PBEsol gives C₂N₄Ta₃W₃ (space group P3m1) an average DOS within approximately ±0.4 eV of the Fermi level of 0.183 states/eV per atom, a shear modulus (VRH average) of 266.6 GPa, a Young's modulus E in the Hill approximation of 649.1 GPa, an elastic modulus C11 of 712.9 GPa, an elastic modulus C12 of 210.5 GPa and an elastic modulus C13 of 179.5 GPa.
HSE06 gives a Fe atom occupying a Pt lattice site (FePt) in C15 EuPt₂ (sublattice concentration 1/16) (remark: doubtful) an average DOS within approximately ±0.4 eV of the Fermi level of 0.506 states/eV per atom.
optB88-vdW gives a neutral Ag-on-Nb antisite (AgNb) in a sheet of AgNbS₄Ta (28-atom simulation cell) (remark: doubtful) a work function Φ of 5.6 eV.
r²SCAN gives Zr5GeN8 (space group I-4) a V/N of 11 Å³/atom.
PBEsol gives a neutral Pt monovacancy (VPt) (10-fold site) in HfNiPt₂Si₄ (space group Pm) (32-atom simulation cell) a mean outward relaxation of the nearest neighbours around the defect of -0.080 angstrom and a largest atomic shift in the host crystal of 0.926 angstrom.
TM gives N₃ScZr₂ (space group P3̄m1) (remark: doubtful: it includes the strain energy of another functional's geometry) a formation energy per atom of -2.0 eV atom⁻¹.
r²SCAN gives a neutral As monovacancy (VAs) in As₂BaCrNi (space group I4̄m2) (25-atom simulation cell) (remark: doubtful) an average DOS within approximately ±0.4 eV of the Fermi level of 0.457 states/eV per atom, a spin polarisation of the electronic states near the Fermi level of 69.87 %, a net μ_spin per cell of 13 μB and a maximum spin magnetic moment on a single atom of 3.468 μB.
PBEsol gives Cu₃PdPt₂ (space group P4/mmm) an average DOS within approximately ±0.4 eV of the Fermi level of 1.052 states/eV per atom.